Computed values

Within HSE06+D3(BJ), a sheet of NbTe2 in P-6m2, #187 (1L) is found to have a density of states within about 0.2 eV of the Fermi level of 0.801 states/eV per atom.
Within WC, nitrogen replacing oxygen (2-fold site) in CdPtRh2O6 in Cmmm, #65 (1 out of 24) is found to have a density of states within about 0.4 eV of the Fermi level of 0.581 states/eV per atom.
Within DFT (LDA), a sheet of CuC4NH3I in P-1 (2 layers) is found to have an electron affinity of 3.83 eV.
Neutral carbon at an interstitial site in Ag2CuAl in P2/m, #10 (32-atom cell, chemical potentials of the pure elements) was studied in DFT-r2SCAN, where its formation energy equals 2.36 eV.
Within vdW-DF, manganese replacing nickel in MoNiAl10 in R-3, #148 (1 out of 4) is found to have a density of states within about 0.4 eV of the Fermi level of 0.468 states/eV per atom.
Within HSE12s, Hf3C2Si in P63/mmc, #194 is found to have a bulk modulus of 193 GPa.
The (101) face of Ta3B2 in P4/mbm, #127 (d_slab = 8.7 Å) was studied in DFT-HSE06, where its density of states within about 0.2 eV of the Fermi level equals 0.337 states/eV per atom.
Chromium replacing indium in chalcopyrite CuInS2 (1 out of 8) was studied in PBEsol+DMFT, where its largest lasting moment of a d shell in the paramagnet equals 3.891 μB and its largest instantaneous moment of a d shell equals 4.042 μB.